r2SCAN-D4//ωB97X-D3(BJ) gives gaseous RuO2Br2⁻ (doublet, anion of: dibromodioxoruthenium) an electronic energy of the quartet relative to the doublet of 0.12 eV.
B2GP-PLYP-D3(BJ)//ωB97X-D3(BJ) predicts that gaseous MoBr2(CO)3⁺ (doublet, cation of: dibromotricarbonylmolybdenum) has an electronic energy of the quartet relative to the doublet of 0.51 eV.
B2GP-PLYP-D3(BJ)//ωB97X-D3(BJ) predicts that gaseous Rh(Me-amd)⁺ (doublet, cation of: (N,N'-dimethylacetamidinato)rhodium) has an electronic energy of the quartet relative to the doublet of 0.60 eV.
r2SCAN-D4//ωB97X-D3(BJ) gives gaseous Mo(CO)2(PF3)⁺ (doublet, cation of: dicarbonyl(trifluorophosphine)molybdenum) an electronic energy of the quartet relative to the doublet of 0.45 eV.